Compound, Symmetry, Method, Result
Mn5Ge3, P6_3/mcm, r2SCAN+rVV10, mass density 7.41 g/cm3; decomposition energy ΔEd (compound minus competing phases) -36 meV per atom; atomisation energy per atom 3.91 eV atom⁻¹; density of states at the Fermi level 0.40 per eV per atom
In2ZnAg2S5 (1 1 0), I-42d, r2SCAN, γ_surf 0.4 J/m2